DFT results

Formula  Space group  System  Functional  Remark  Result
Ag2IrY3  P-3m1  -  GGA-PBEsol  -  DOS near EF (about ±0.2 eV) 0.672 states/eV per atom; Hill shear modulus 36.17 GPa; VRH Young's modulus 96.44 GPa; elastic constant C11 146.8 GPa; elastic constant C12 80.33 GPa; elastic constant C13 65.16 GPa
AuYCaGe (110) surface  F-43m  7.5 Å film  GGA-PBEsol  doubtful  DOS near EF (about ±0.2 eV) 0.259 states/eV per atom
ScAsSe (001) surface  Pnma  18.1 Å film  HSE  -  ionisation energy 5.03 eV
MoNb4HfN6  R3  -  rSCAN  -  DOS near EF (about ±0.4 eV) 0.193 states/eV per atom
La2FeMoCu2Al10  C2  -  WC  doubtful: it includes the strain energy of another functional's geometry  ΔE_mix vs. Imm2 LaFeCuAl5 and Imm2 LaMoCuAl5 12.77 meV atom⁻¹
zinc blende MgTe  -  Cl_Te, 1 in 16  r²SCAN  -  cell length a 6.445 Å; mean dopant–neighbour distance over the 4 closest atoms 2.708 Å; lattice volume change on a per-atom basis -0.948 %
GaAl9Mn3  Cm  close pair  HSE  -  DOS near EF (about ±0.4 eV) 0.317 states/eV per atom; spin polarization near the Fermi level -11.55 %; total spin moment per cell 14.64 μB; largest atomic spin magnetic moment 3.170 μB
Zn2MgF6 (10-10) surface  P-31m  13.3 Å film  r2SCAN+D4  -  conduction band minimum below the vacuum level 2.89 eV
Ga4Pd2RhBa (11-20) surface  R-3m  6.4 Å film  GGA-PBEsol  -  DOS near EF (about ±0.2 eV) 0.558 states/eV per atom
SnPb5S5Se  P3m1  Bi_Sn, 1 in 4  HSE  doubtful: it includes the strain energy of another functional's geometry  substitution energy 0.74 eV
PtPd2Te3Se3  R3  sheet, 2 layers  rVV10  doubtful  DOS near EF (about ±0.2 eV) 0.331 states/eV per atom
Nb2WRuO8  Cmmm  (010) surface, 3.4 Å film  HSE  doubtful  conduction band minimum below the vacuum level 6.03 eV